HCOOH* → HCOO* + H* on Ir(111) already carrying 7.8 × 10¹⁴ CO/cm² (cell cross-section 1.03 nm^2) was studied in harmonic transition-state theory on r²SCAN+rVV10//rev-vdW-DF2 (remark: the same calculation in rev-vdW-DF2 missed its lab check on clean surfaces' barriers; the layer rearranges into a higher form than its reference, and a lower one may exist), where its lg(k_fwd/s⁻¹) at 200 °C equals 9.2, its lg(k_fwd/s⁻¹) at 300 °C equals 9.9, its lg(k_fwd/s⁻¹) at 400 °C equals 10.3 and its log10 of the site-normalized backward rate constant in s⁻¹ at unit coverages, 300 °C equals 4.1.
the reaction SiHCl3* → SiCl3* + H* on Ni/Si-terminated NiSi(111) precovered with 1.9 (EtCp) per nm² (1.54 nm² cell) was studied in harmonic transition-state theory on optB88-vdW//rev-vdW-DF2 (remark: the same calculation in rev-vdW-DF2 missed its lab check on clean surfaces' barriers; the saddle is mainly another motion than the bond's breaking; may be too fast, as any rise to the separated fragments isn't counted), where its lg(k_fwd/s⁻¹) at 200 °C equals 8.4, its lg(k_fwd/s⁻¹) at 300 °C equals 9.0 and its lg(k_fwd/s⁻¹) at 400 °C equals 9.5.